DFT results

r2SCAN+rVV10 run on cubic La6YTe8 (Fm-3m) finished: permittivity at 633 nm (ε1) = 2.8, permittivity at 633 nm (ε2) = 3.0
hybrid DFT (HSE06) run on monoclinic FrSbS2 (C2/c) finished: calculated least direct gap = 2.60 eV, calculated band gap with spin-orbit coupling = 2.56 eV, calculated least direct gap with spin-orbit coupling = 2.56 eV
DFT (r2SCAN) run on Zr2TaRh3 (Immm) finished: shear modulus = 64.7 GPa, Young's modulus = 175 GPa, Poisson ratio = 0.35, density = 10.6 g/cm³, hydrostatic bulk modulus = 193 GPa, universal anisotropy index = 0.66
r2SCAN+rVV10 run on Ba2SiTe5 (Cm) finished: elastic constant (C44) = 4.3 GPa, elastic constant (C55) = 1.5 GPa, elastic constant (C66) = 11.9 GPa, elastic constant (C15) = -3.0 GPa, elastic constant (C25) = 0.8 GPa, elastic constant (C35) = -6.5 GPa
r2SCAN+rVV10 run on monoclinic Rb2PrSmSe4 (P2/m) finished: distance to the next valence band = 0.00 eV
r2SCAN+rVV10 run on monoclinic Rb2YPuSe4 (P2/m) finished: volume = 31 Å³ per atom
DFT (r2SCAN) run on orthorhombic La2AuSn (Amm2) finished: bulk modulus = 60 GPa
hybrid DFT (HSE06) run on Na2Mg(H2P2O7)2·4H2O (P21/m) finished: calculated band gap = 7.3 eV